First-principles data

compound  space group  case  theory  remark  result
Ca4NF5  Immm  -  HSE06 hybrid DFT  -  E_form -3.24 eV atom⁻¹
TiCu3  Pm-3m  -  r2SCAN+rVV10  -  density ρ 7.66 g/cm³; cohesive energy 4.20 eV atom⁻¹; total DOS at the Fermi energy 1.245 per eV per atom
Ni2HfSb  P6_3/mmc, #194  -  DFT (PBEsol)  -  bulk modulus 169 GPa
Y16SnC7S8  P-1  -  HSE06 hybrid DFT  -  net magnetization 0.00 Bohr magnetons per atom
In2V2O7  C2/m  -  r2SCAN+rVV10  -  atomic volume 13.2 A^3/atom
trigonal Na4Ti5O12  -  -  r2SCAN meta-GGA  -  density ρ 3.73 g/cm³; ΔE vs. competing phases -14 meV/atom; cohesive energy 5.93 eV atom⁻¹
NbSi  Pnma  -  r2SCAN meta-GGA  -  bulk modulus 197 GPa
LiMgAlF6  P321, #150  gap: HSE06, wavelength: 589, thickness: 500  r2SCAN with independent particles and HSE06's gap, at long wavelengths  -  long-wavelength refractive index (IPA) 1.38; Δn(ω→0) in the IPA 0.006
Sr4Ti3IrO12  P4/m, #83  -  HSE06 hybrid DFT  -  theoretical electronic band gap 1.54 eV
LaMnAl11  C2/m  -  r2SCAN meta-GGA  -  net magnetization 0.00 Bohr magnetons per atom
CaSb2F12  P-1  -  r2SCAN+D3  -  theoretical isolated monolayer bandgap 6.26 eV
monoclinic tungsten(IV) oxide  P2_1/c, #14  -  r2SCAN+U  the magnetic order is undecided  maximum local moment m_max 0.70 Bohr magnetons; saturation magnetic polarisation J_s 0.00 T